crystal; space group; system; method; remark; result; observed
hexagonal niobium carbide; P6₃/mmc, no. 194; lattice parameters set to NbN values; GGA-PBEsol; -; "average nearest-neighbour interatomic distance 2.194 angstrom; average distance from the C site to its 6 nearest neighbors 2.194 angstrom"; -
indium nitride; -; +4.5% (0001) biaxial strain; r2SCAN0; doubtful: the step to a band edge, which was taken from another method's bands, may not hold here; computed min. direct gap 1.303 eV; unstrained InN (wurtzite, P63mc): band gap 0.69 eV (0 K)